| crystal | symmetry | case | method | remark | result | measured |
|---|---|---|---|---|---|---|
| rhombohedral RuHf3C2N2 | No. 166 | - | r2SCAN | - | volumetric mass density 12.57 g/cc; mean distance to the closest neighbouring atom 2.211 Å; lattice constant a 3.267 Å; c 29.52 Å; mean distance between the ruthenium site and the 6 closest atoms 2.176 Å | - |
| tetragonal Hg2LiMg3 | No. 123 | - | r2SCAN | - | volumetric mass density 6.639 g/cc; mean distance to the closest neighbouring atom 2.942 Å; lattice constant a 3.526 Å; c 9.675 Å; mean distance between the mercury site and the 14 closest atoms 3.169 Å | - |
| tetragonal In3Ni4MgCa2 | No. 115 | - | r2SCAN | - | volumetric mass density 5.736 g/cc; mean distance to the closest neighbouring atom 2.664 Å; lattice constant a 4.455 Å; c 9.971 Å; average first-shell bond length around the In site 2.541 Å | - |
| nickel | - | (110) plane strained biaxially by +1% | PBEsol | - | volumetric mass density 9.279 g/cc; mean distance to the closest neighbouring atom 2.431 Å; shortest Ni nearest-neighbour distance 2.431 Å; distance from nickel to the furthest atom in its first coordination sphere 2.472 Å; lattice strain Δd/d0 of the (110) planes -0.682 % | unstrained Ni (cubic, Fm-3m): density 8.9 g/cm³ (293 K) |
| cubic Bi3Ba4LiO12 | No. 229 | - | HSE06 | doubtful: two programs disagree under PBEsol | volumetric mass density 7.484 g/cc | - |
| tetragonal Pt2Si3 | No. 116 | - | r2SCAN | - | volumetric mass density 10.17 g/cc; mean distance to the closest neighbouring atom 2.472 Å; lattice constant a 5.977 Å; c 8.672 Å; average first-shell bond length around the Pt site 2.550 Å | - |
| hexagonal In3Cu | No. 194 | - | r2SCAN | - | volumetric mass density 7.428 g/cc; mean distance to the closest neighbouring atom 2.822 Å; lattice constant a 7.001 Å; c 4.297 Å; d_min(Cu–any atom) 2.822 Å | - |
| tetragonal Pb5CoGd | No. 123 | - | PBEsol | - | volumetric mass density 11.69 g/cc; mean distance to the closest neighbouring atom 2.973 Å; lattice constant a 4.730 Å; c 7.946 Å; average first-shell bond length around the Pb site 3.272 Å | - |
| monoclinic C14H24Sn2 | No. 12 | - | HSE06+D3 | - | volumetric mass density 1.640 g/cc; mean distance to the closest neighbouring atom 1.145 Å; lattice constant a 14.57 Å; b 10.91 Å; c 5.743 Å; angle between the a and c axes of the conventional cell 107.6 degrees | - |
| rhombohedral Ga2Ru3Nb3 | No. 160 | - | r2SCAN | - | volumetric mass density 9.815 g/cc; mean distance to the closest neighbouring atom 2.664 Å; lattice constant a 4.413 Å; c 21.71 Å; average first-shell bond length around the Nb site 2.792 Å | - |
| tetragonal PbRuLa | No. 129 | - | r2SCAN | - | volumetric mass density 9.457 g/cc; mean distance to the closest neighbouring atom 2.897 Å; lattice constant a 4.684 Å; c 7.158 Å; mean distance between the lead site and the 4 closest atoms 2.806 Å | - |
| Cr3P4 | Immm | - | PBEsol | - | volumetric mass density 5.591 g/cc; mean distance to the closest neighbouring atom 2.318 Å; lattice constant a 2.934 Å; b 3.066 Å; c 18.48 Å; average first-shell bond length around the Cr site 2.411 Å | - |
| tetragonal Na2KAsO4 | No. 121 | - | PBEsol | - | volumetric mass density 3.082 g/cc; mean distance to the closest neighbouring atom 1.999 Å; lattice constant a 5.745 Å; c 7.313 Å; mean distance between the sodium site and the 4 closest atoms 2.288 Å | - |
| YTaS4 | P2/m | - | r²SCAN+D3(BJ) | - | volumetric mass density 4.806 g/cc; mean distance to the closest neighbouring atom 2.487 Å; lattice constant a 5.768 Å; b 3.647 Å; c 6.540 Å; angle between the a and c axes of the conventional cell 91.00 degrees | - |
| orthorhombic Fe5TiB2 | No. 71 | - | r2SCAN | doubtful | volumetric mass density 6.767 g/cc; mean distance to the closest neighbouring atom 2.194 Å; lattice constant a 3.126 Å; b 6.556 Å; c 8.350 Å; mean distance between the titanium site and the 20 closest atoms 2.918 Å | - |
| trigonal Sn2InAuCu | No. 156 | - | PBEsol | - | volumetric mass density 9.270 g/cc; mean distance to the closest neighbouring atom 2.700 Å; lattice constant a 3.955 Å; c 8.103 Å; mean distance between the indium site and the 11 closest atoms 3.374 Å | - |